First-principles data

r2SCAN+rVV10 run on HfSnPt₂Se₈ (P2/m, #10) finished: hole effective mass (harmonic mean over directions) = 0.482 m_e